Computed values

bare tetragonal SrTiO3(001), SrO-ended, etch step *Sr + *OH + HBr(g) → *Sr-Br + H2O(g) (HBr turning OH into H2O, with its Br going to Sr; once the site has reacted with 1 HBr), 1.21 nm² cell | r2SCAN+rVV10 | Sr-Br distance in the product between the atoms that were meant to bond: 5.27 Å